Computed values

At the HSE06 (relaxed in HSE06) level, N on O's site in amorphous InGaZnO4 of low density (5.53 g/cm³) (at an O site originally bonded to Ga at 1.90 Å, Zn at 2.02 Å, In at 2.11 Å, Zn at 2.12 Å) (remark: a learned potential made the glass; not checked against measurements, and a related check on crystals missed; the RPA puts such levels lower in energy; one site in one model) shows a transition level ε(-1/+1) measured down from the CBM of 0.94 eV.